DFT results

Task: estimate the r2SCAN+U result for K$_{3}$PuP$_{2}$O$_{8}$ (P2$_{1}$/m, monoclinic).
Answer: Pu local moment 4.46 Bohr magnetons